Cu$_{2}$ZnIn$_{2}$S$_{5}$ (space group Cm, #8), indium-site vacancy, 2a site at (0.8, 0, 0.82) / r2SCAN with HSE06 band edges (remark: further charges may be stable) / number of unpaired electrons in the -2 charge state: 1 / number of unpaired electrons in the -3 charge state: 0.00
fluorite-type NiSi$_{2}$, dilute Ga dopant / DFT-r2SCAN (remark: it replaces Si; with a chemical potential of -0.1 eV for the replaced atom) / solution enthalpy referenced to the pure solute element: -0.45 eV
LaSb$_{3}$Te$_{6}$ (space group P2$_{1}$/m, #11), lanthanum on the antimony site, at (0.95, 0.25, 0.69), Wyckoff 2e, for the growth condition that minimizes the defect's E$_{f}$ / r2SCAN+rVV10 with HSE06 band edges / formation energy ΔE$_{f}$ with the Fermi level at the center of the bandgap: 0.44 eV
Cd0.1Zn0.9SnAs2 (space group I-42d), random alloy / r2SCAN+rVV10 / formation enthalpy: -0.2 eV atom⁻¹
Pb$_{5}$Ti$_{5}$O$_{14}$ (space group P1, #1), hydrogen interstitial, defect formation energy minimized over growth conditions / r2SCAN with HSE06 band edges (remark: further charges may be stable) / charge-state +1 formation energy (E$_{F}$ at the VB maximum): -0.48 eV / charge-state 0 formation energy (E$_{F}$ at the VB maximum): 0.75 eV / charge-state -1 formation energy (E$_{F}$ at the VB maximum): 2.69 eV
KSi$_{2}$P$_{3}$(001) surface (space group C2/c, #15), terminated by P over K / DFT-r2SCAN / specific surface energy: 0.3 J/m²
In$_{2}$AlSb$_{3}$ (space group I$\bar{4}$m2, #119), carbon at the antimony position, Wyckoff position 4f (0, 0.5, 0.58), growth conditions most favorable for the defect / r2SCAN+rVV10 with HSE06 band edges / charge-state 0 formation energy (E$_{F}$ at the VB maximum): 2.99 eV / charge-state -1 formation energy (E$_{F}$ at the VB maximum): 3.01 eV
ferroelectric orthorhombic HfO$_{2}$, palladium interstitial, defect formation energy minimized over growth conditions / r2SCAN with HSE06 band edges (remark: further charges may be stable) / formation energy ΔE$_{f}$ with the Fermi level at the center of the bandgap: 5.48 eV
smithsonite (ZnCO3) (space group R-3c), interstitial Li, in the growth that favours it most / r2SCAN with HSE06 band edges (remark: further charges may be stable) / formation energy ΔE$_{f}$ with the Fermi level at the center of the bandgap: 1.91 eV
alpha-Al$_{2}$O$_{3}$ (space group R$\bar{3}$c, #167), complex of magnesium at the aluminum position and calcium at the aluminum position / PBE0 (remark: the host may rearrange around Ca_Al–Mg_Al(+1)) / ε(+/0) − E$_{v}$: 1.00 eV
W$_{3}$Te$_{2}$Se$_{4}$ (space group P$\bar{6}$m2, #187), selenium on the tungsten site, 1a site at (0, 0, 0) / r2SCAN+rVV10 with HSE06 band edges / number of unpaired electrons in the +2 charge state: 0.00 / number of unpaired electrons in the 0 charge state: 0.00 / number of unpaired electrons in the -1 charge state: 1 / number of unpaired electrons in the -2 charge state: 0.00
Fe2B (space group Fddd), (010) surface, ending in Fe over Fe2B2 / DFT-r2SCAN / displacement of surface iron atoms away from the middle of the slab: -0.07 angstrom